DFT results

HfNbC2 (R3m), on the lattice of TiNbC2 by r2SCAN (remark: without LO-TO splitting) => ω$_{max}$(Γ) 781 cm^-1
SrSnSeO$_6$ (P312) by PET-OMat-S (machine-learned potential) => lowest optical phonon frequency at Γ (imaginary shown as negative) 119.9 cm^-1